{"compound": "Ba6RhAu2O", "space_group": "P21/c", "method": "DFT (r2SCAN)", "dNN(Ba–O) [Å]": 2.76, "dNN(Ba–Rh) [Å]": 3.00, "dNN(Ba–Au) [Å]": 3.31}
{"compound": "monoclinic barium magnesium pyrophosphate", "space_group": "P21/c", "method": "hybrid DFT (HSE06)", "calculated band gap [eV]": 7.29}
{"compound": "tetragonal Tl2TiI2Br4", "space_group": "I4/mmm", "method": "r2SCAN+rVV10", "DOS effective mass md* of the conduction band [m₀]": 4.2, "CB effective density of states at 300 K [per cm³]": 2.1e+20, "energy offset of the second conduction band from the first [eV]": 0.00, "hole mass [m₀]": 0.77, "hole density-of-states effective mass [m₀]": 1.2, "valence band effective density of states Nv at 300 K [per cm³]": 3.3e+19}
{"compound": "orthorhombic HfCuAl", "space_group": "Imma", "method": "DFT (r2SCAN)", "CIELAB lightness L*": 78, "CIELAB a*": 0.00, "CIE 1976 b* coordinate": 12, "chroma C*": 12}